First-principles data

1. CHC-covered Co(0001), cell cross-section 0.85 nm^2: optB88-vdW//rev-vdW-DF2 (remark: not checked against measurements) mean formation energy per adsorbate (8.2 per nm², against CH4(g) and H2(g)) 3.07 eV
2. 4H-SiC (P63mc), interstitial Ru, 4H polytype, charge -2: r²SCAN Bader charge of C (mean over 4 atoms 2.1 Å from the defect's centre) -2.53 e, Bader charge of Si (mean over 6 atoms 2.3 Å from the defect's centre) 2.61 e, Bader charge of C (mean over 5 atoms 3.6 Å from the defect's centre) -2.75 e, Bader charge of Si (mean over 3 atoms 3.8 Å from the defect's centre) 2.78 e, Bader charge of Si (one atom 3.9 Å from the defect's centre) 2.78 e
3. β-Si3N4 (P63/m), interstitial Rh, net spin 1 μB at charge +2 and 2 μB at charge +1: DD-r²SCAN (remark: a lower electronic state was found; such values missed their lab check) relaxation energy (charge +2, from the geometry of charge +1) 0.89 eV, Huang Rhys factor (charge +2, from the geometry of charge +1) 15, effective phonon energy (charge +2, along the +2/+1 configuration coordinate) 53 meV, relaxation energy (charge +1, from the geometry of charge +2) 1.01 eV, Huang Rhys factor (charge +1, from the geometry of charge +2) 17, effective phonon energy (charge +1, along the +2/+1 configuration coordinate) 51 meV
4. amorphous InGaZnO4 with 6.9 OH per nm², C atom (bonded to 3 H and C; one of 3 alike) of intact adsorbed InEt3, coverage 0.86 per nm²: PBEsol ΔSCF on r²SCAN+rVV10 geometries (remark: its lab check passed, but had no case like this; one small patch, and a learned potential made the glass; the surface is metastable, as it has a lower form) core-level C 1s binding energy (from the vacuum level of the adsorbate-free surface, calibrated to one measured line) 289.16 eV
5. α-cristobalite SiO2(101) with 4.9 single silanols per nm², C atom (in C8H13HfO; bonded to 3 H and O) of the adsorbed product of the step O-H* + Hf(MeCp)2Me(OMe) → O-Hf(MeCp)Me(OMe)* + MeCpH, coverage 0.61 per nm²: HSE06 ΔSCF on r²SCAN+rVV10 geometries (remark: its lab check passed, but had no case like this; the product may have lower forms) core-level C 1s binding energy (from the vacuum level of the adsorbate-free surface, calibrated to one measured line) 291.93 eV
6. splitting of a free BI2 molecule into neutral BI and I fragments: PBE0-D3(BJ)//ωB97X-D3(BJ) (remark: not checked against measurements) bond dissociation energy at 0 K 2.47 eV
7. OZn, Be_Zn, BTE-RTA at 300 K, neutral defect density of 1e20 cm^-3: HSE06 (partly with r²SCAN force constants) + T-matrix and Boltzmann transport (remark: the same calculation in r2SCAN missed its lab check) phonon frequency (below which 50% of the heat is carried) 1.9 THz, phonon mean free path (below which 50% of the heat is carried) 180 nm
8. Hf0.5Zr0.5O2 in the tetragonal P42/nmc structure with La replacing 12.5% of the cations, charge-balanced by vacancies on 3.12% of the O sites, polar-phase (111) in-plane lattice, ε∥ = +2%, this phase in its lowest-energy epitaxial orientation, single quasirandom Hf14Zr14La4O62 supercell: r²SCAN+rVV10 (remark: not checked against measurements; the tetragonal cell is distorted, and is tetragonal only on average) mean optical permittivity 4.80
9. polar Pca2₁ phase of ZrO2 with 6.25 cat.% Ti, (001)-oriented film at +1% epitaxial strain, biaxial, one Zr30Ti2O64 special quasirandom structure, uniform switching through the Pbcm phase, oxygen ions passing through the cation planes: LDA (remark: not checked against measurements) switching barrier 120.4 meV per formula unit, energy of the reversed state relative to the start, with the dopants left in place 0.2 meV per formula unit, spontaneous polarization (half the charge switched along c) 68.3 μC/cm²
10. amorphous Al2O3 with 7.2 OH per nm², reaction [C4H4N]* + MoO2Cl2 → Cl* + [C4H4N]MoO2Cl at a full inhibitor layer of pyrrole (bound by pyrrole + OH* → C4H4N* + H2O; 2.7 per nm²), less one molecule per cell,, 1.11 nm² cell: optB88-vdW//r²SCAN+rVV10 (remark: not checked against measurements; from a constrained structure, not a true saddle; one patch of a glass that a learned potential made; the slab has a lower form) transition-state energy (relative to the separated reactants) -0.02 eV, activation barrier (from the adsorbed state) 1.21 eV
11. interstitial F in amorphous In-Ga oxide (In:Ga = 2:1), at a site where it rests at charge -1 as a fluoride ion, with F bonded to Ga at 1.98 Å, In at 2.25 Å, Fermi level at the conduction band minimum, against ½F2: HSE06 (relaxed in HSE06) (remark: a learned potential made the glass; not checked against measurements; one site in one model; includes a lasting rearrangement of the glass) formation energy (charge -1) -2.44 eV
12. adsorbate-free Mo(110), C atom (bonded to 3 H and N; one of 2 alike) of intact adsorbed 1,3-dimethylimidazol-2-ylidene, adsorbed at an areal density of 0.89/nm²: RPBE ΔSCF on r²SCAN+rVV10 geometries (remark: its lab check passed, but had no case like this) core-level C 1s binding energy (from the Fermi level, calibrated to one measured line) 286.06 eV